First-principles data

When GaAs (F-43m) is measured, the shear modulus is 47 GPa (polycrystal, 298 K). When GaAs (zincblende, F-43m) is measured, the Young's modulus is 120 GPa. According to SCAN, rock-salt GaAs (space group Fm-3m) has a density of electronic states g(E) within roughly 0.2 eV on either side of the Fermi level of 0.527 states/eV per atom, a mean Fermi velocity ⟨v<sub>F</sub>⟩ of 9.758 10⁵ m/s, a G<sub>VRH</sub> of 27.02 GPa, a polycrystalline Young's modulus (Hill) of 73.15 GPa and a total energy per atom referenced to the wurtzite (B4) structure of 368.1 meV per atom.
At the DFT (LDA) level, orthorhombic W<sub>2</sub>Mo (space group Cmme) (+3.6% equibiaxial strain in (001), other strain components zero) shows a density of electronic states g(E) within roughly 0.2 eV on either side of the Fermi level of 0.530 states/eV per atom, an energy relative to the unstrained structure of 81.49 meV per atom and a half-trace of the in-plane stress tensor (compression negative) of 22.00 GPa.
According to DFT-PBEsol, hexagonal LaNiAl (space group P-62m) (at the lattice parameters of LaNiZn) has a density of electronic states g(E) within roughly 0.2 eV on either side of the Fermi level of 0.833 states/eV per atom.
At the DFT (LDA) level, orthorhombic ordered Hf<sub>0.5</sub>Ti<sub>0.5</sub>Ge (space group Pmma) ((001) plane strained biaxially by -1.5%) shows a density of electronic states g(E) within roughly 0.2 eV on either side of the Fermi level of 0.418 states/eV per atom, an energy relative to the unstrained structure of 6.743 meV per atom and a half-trace of the in-plane stress tensor (compression negative) of -4.636 GPa.
At the DFT-PBE level, hexagonal LuNbSe<sub>4</sub> (space group P-6m2) ((0001) plane strained biaxially by +1%) shows a density of electronic states g(E) within roughly 0.2 eV on either side of the Fermi level of 1.114 states/eV per atom.
According to DFT-PBEsol, rhombohedral InGaCuO<sub>4</sub> (space group R3m) (uniaxially strained by -0.75% along [11-20]) has a density of electronic states g(E) within roughly 0.2 eV on either side of the Fermi level of 0.342 states/eV per atom, a spin polarization ratio near the Fermi energy of -83.22 % and a maximum spin magnetic moment on a single atom of 0.593 μ_B.
At the revTPSS level, tetragonal MoWO<sub>5</sub> (space group I4mm) shows a density of electronic states g(E) within roughly 0.2 eV on either side of the Fermi level of 0.392 states/eV per atom.
According to DFT-PBEsol, B2 NiMn (space group Pm-3m) has a density of electronic states g(E) within roughly 0.2 eV on either side of the Fermi level of 0.746 states/eV per atom, a mean Fermi velocity ⟨v<sub>F</sub>⟩ of 3.578 10⁵ m/s, a spin polarization ratio near the Fermi energy of -64.10 % and a maximum spin magnetic moment on a single atom of 3.382 μ_B.
At the rev-vdW-DF2 level, rhombohedral GeSi<sub>3</sub>C (space group R3m) ((0001) plane strained biaxially by +3.6%) shows a density of electronic states g(E) within roughly 0.2 eV on either side of the Fermi level of 0.055 states/eV per atom, an energy relative to the unstrained structure of 26.66 meV per atom and a half-trace of the in-plane stress tensor (compression negative) of 6.643 GPa.
According to TPSS, trigonal ordered SnS<sub>0.5</sub>Se<sub>0.5</sub>Te (space group P3m1) has a density of electronic states g(E) within roughly 0.2 eV on either side of the Fermi level of 0.426 states/eV per atom.
At the DFT-PBEsol level, Au3In (space group Cmmm) (remark: doubtful) shows a density of electronic states g(E) within roughly 0.2 eV on either side of the Fermi level of 0.247 states/eV per atom, a mean Fermi velocity ⟨v<sub>F</sub>⟩ of 12.16 10⁵ m/s and an energy difference ΔE with respect to the P-3m1 phase of 51.08 meV per atom.
According to DFT-PBEsol, monoclinic CoPt<sub>3</sub>Si<sub>4</sub> (space group Pm) (+1.5% shear deformation between [010] and [001]) has a density of electronic states g(E) within roughly 0.2 eV on either side of the Fermi level of 0.264 states/eV per atom, an energy relative to the unstrained structure of 1.126 meV per atom and a shear stress component of 1.725 GPa.
At the DFT-PBE level, rhombohedral Li<sub>4</sub>CaCdGe<sub>2</sub> (space group R-3m) shows a density of electronic states g(E) within roughly 0.2 eV on either side of the Fermi level of 0.239 states/eV per atom.
At the DFT-PBEsol level, trigonal Ti<sub>4</sub>Sn<sub>2</sub>CN (space group P-3m1) shows a density of electronic states g(E) within roughly 0.2 eV on either side of the Fermi level of 0.596 states/eV per atom.
According to revPBE, tetragonal Ag<sub>2</sub>InTaO<sub>5</sub> (space group P4mm) has a density of electronic states g(E) within roughly 0.2 eV on either side of the Fermi level of 0.035 states/eV per atom.
At the PBE+rVV10L level, VC (space group P-6m2) shows a density of electronic states g(E) within roughly 0.2 eV on either side of the Fermi level of 0.681 states/eV per atom, a mean Fermi velocity ⟨v<sub>F</sub>⟩ of 2.783 10⁵ m/s, a spin polarization ratio near the Fermi energy of -10.25 % and a maximum spin magnetic moment on a single atom of 0.605 μ_B.